DFT results

crystal; space group; system; theory; electron affinity (EA) [eV]
TiWO5; Pmn2_1, No. 31; (100) slab, t_film = 5.7 Å; r²SCAN; 5.2